## Y2IrSi [Amm2]
RPA on RPBE's orbitals, for r2SCAN's lowest face results
surface energy by the RPA: 1.25 J/m²

## ordered In0.5Al0.5F3 [Fm-3m]
RPA on RPBE's orbitals, for r2SCAN's lowest face results
surface energy by the RPA: 0.93 J/m²

## Rh [Fm-3m]
RPA on RPBE's orbitals, for r2SCAN's lowest face results
surface energy by the RPA: 2.72 J/m²

## LiTaAl2 [P4/mmm]
RPA on RPBE's orbitals, for r2SCAN's lowest face results
surface energy by the RPA: 1.08 J/m²

## rock-salt CaO [Fm-3m]
RPA on RPBE's orbitals, for r2SCAN+rVV10's lowest face results
surface energy by the RPA: 0.84 J/m²

## ScVRu2 [P4/mmm]
RPA on RPBE's orbitals, for r2SCAN's lowest face results
surface energy by the RPA: 2.49 J/m²

## K2NiF4-type Ca2GeO4 [I4/mmm]
RPA on RPBE's orbitals, for r2SCAN+rVV10's lowest face results
surface energy by the RPA: 1.04 J/m²

## TiWC2 [R3m]
RPA on RPBE's orbitals, for r2SCAN's lowest face results
surface energy by the RPA: 3.35 J/m²

## ThZrBi [P4/nmm]
RPA on RPBE's orbitals, for r2SCAN+rVV10's lowest face results
surface energy by the RPA: 1.33 J/m²

## ZrNbNi6 [P-6m2]
RPA on RPBE's orbitals, for r2SCAN's lowest face results
surface energy by the RPA: 2.38 J/m²

## η-TiNi3
RPA on RPBE's orbitals, for r2SCAN+rVV10's lowest face results
surface energy by the RPA: 2.62 J/m²

## BiSe [R3m]
RPA on RPBE's orbitals, for r2SCAN+D4's lowest face results
surface energy by the RPA: 0.18 J/m²

## ZrOSe [P4/nmm]
RPA on RPBE's orbitals, for r2SCAN+rVV10's lowest face results
surface energy by the RPA: 0.39 J/m²

## Sc2W7 [I4/mmm]
RPA on RPBE's orbitals, for r2SCAN+rVV10's lowest face results
surface energy by the RPA: 1.05 J/m²

## SrAl3 [Cmcm]
RPA on RPBE's orbitals, for r2SCAN's lowest face results
surface energy by the RPA: 0.89 J/m²

## Cu3As [P63/mmc]
RPA on RPBE's orbitals, for r2SCAN+rVV10's lowest face results
surface energy by the RPA: 0.96 J/m²